First-principles data

Compound & Space group & Functional & G [GPa] & Elastic modulus [GPa] \\
\hline
InHf6N4 & #63 & r²SCAN & 101 & 259 \\